Simulation summary

YScPd2 (Fm-3m)
functional: DFT-HSE06
lowest zone-center optical phonon frequency (negative if imaginary): 64.64 1/cm

MgHg2Zn2Te5 (R3m)
functional: HLE17
directionally averaged hole effective mass (harmonic mean): 0.208 m_0

YGe2NbO8 (I-4m2)
functional: DFT-PBEsol
lowest zone-center optical phonon frequency (negative if imaginary): 75.07 1/cm
average electronic part of the relative permittivity: 4.836
directionally averaged lattice thermal conductivity κL at 300 K: 8.744 W/m-K
κph(300 K) perpendicular to the c axis: 8.231 W/m-K
c-axis lattice thermal conductivity at 300 K: 9.770 W/m-K
directionally averaged lattice thermal conductivity at 300 K without isotope scattering: 8.786 W/m-K

MgCdZn2S4 (P-42m)
functional: DFT-PBEsol
electron effective mass m*: 0.18 m_0